First-principles data

monoclinic strontium zinc tungstate, hole carriers
functional: HSE06 with spin–orbit coupling
peak thermoelectric power factor per relaxation time at 300 K: 34 ×10¹⁰ W/(m K² s)
peak thermoelectric power factor per relaxation time at 600 K: 56 ×10¹⁰ W/(m K² s)
peak thermoelectric power factor per relaxation time at 900 K: 61 ×10¹⁰ W/(m K² s)

MgFeGaO4 (space group #74)
functional: r2SCAN+U
E_form: -2.26 eV/atom

BaMn2(PO4)2 (space group #148), for T = 300 K
functional: r2SCAN+U
median mean free path of heat carriers: 9.3 nm
median velocity of the phonons responsible for heat conduction: 2.5 km/s
κ-weighted median phonon relaxation time: 4.2 ps

gallium sesquisulfide (space group #166), conduction electrons
functional: r2SCAN with spin–orbit coupling
remark: The undoped crystal's own electrons and holes change the coefficient by 10 μV/K or more up to 10¹⁸ per cm³ at 600 K and up to 10¹⁹ at 900 K, and the second set's often at heavier doping and lower temperature too. Those values hang on the gap, and on giving electrons and holes the same relaxation time. r2SCAN usually makes a gap too narrow. HSE06 gives these bands a gap of 1.01 eV
absolute Seebeck coefficient S(T = 900 K) at doping level N = 1e+18 cm⁻³: -184 μV/K
absolute Seebeck coefficient S(T = 900 K) at doping level N = 1e+19 cm⁻³: -255 μV/K
absolute Seebeck coefficient S(T = 900 K) at doping level N = 1e+20 cm⁻³: -197 μV/K
absolute Seebeck coefficient S(T = 900 K) at doping level N = 1e+21 cm⁻³: -72 μV/K

Nb3TeI7 (space group #156)
functional: r2SCAN and r2SCAN+rVV10
high-frequency dielectric constant: 8.49
ionic dielectric constant: 1.34
refraction index: 2.91
birefringence: 0.337
optical reflectivity at photon energies below E_g: 0.239
α_el: 60.3 Å³ per formula unit

LaPN2 (space group C2/c), at 600 K
functional: r²SCAN
median mean free path of heat carriers: 11 nm
median velocity of the phonons responsible for heat conduction: 2.6 km/s
κ-weighted median phonon relaxation time: 3.7 ps

Mg3Si9B36C (space group #160)
functional: r²SCAN
stiffness matrix element C11: 386 GPa
stiffness matrix element C12: 85.4 GPa
stiffness matrix element C13: 59.8 GPa
stiffness matrix element C33: 348 GPa
stiffness matrix element C44: 102 GPa
stiffness matrix element C14: -15.0 GPa

KAs4O6I (space group #191)
functional: r2SCAN and r2SCAN+rVV10
static dielectric constant ε_0: 10.1

Na3B3O4(OH)4 (space group #9), hole carriers
functional: HSE06 with spin–orbit coupling
remark: The holes are so heavy that they may hop rather than move in bands, which the calculation assumes
absolute Seebeck coefficient S(T = 300 K) at doping level N = 1e+18 cm⁻³: 790 μV/K
absolute Seebeck coefficient S(T = 300 K) at doping level N = 1e+19 cm⁻³: 591 μV/K
absolute Seebeck coefficient S(T = 300 K) at doping level N = 1e+20 cm⁻³: 393 μV/K
absolute Seebeck coefficient S(T = 300 K) at doping level N = 1e+21 cm⁻³: 194 μV/K

SrCa2As2 (space group #164)
functional: r2SCAN with spin–orbit coupling
electrical conductivity per relaxation time σ/τ of the undoped material at 900 K: 9.2e-05 ×10¹⁸ per Ω m s

SrTiV2O8 (space group C2/m), electrons
functional: HSE06 with spin–orbit coupling
absolute Seebeck coefficient S(T = 300 K) at doping level N = 1e+18 cm⁻³: -551 μV/K
absolute Seebeck coefficient S(T = 300 K) at doping level N = 1e+19 cm⁻³: -355 μV/K
absolute Seebeck coefficient S(T = 300 K) at doping level N = 1e+20 cm⁻³: -171 μV/K
absolute Seebeck coefficient S(T = 300 K) at doping level N = 1e+21 cm⁻³: -34 μV/K

Li3Ga(BO3)2 (space group #2)
functional: r²SCAN
mean Li on-site force constant: 82 N/m
mean Ga on-site force constant: 391 N/m
mean B on-site force constant: 626 N/m
mean O on-site force constant: 347 N/m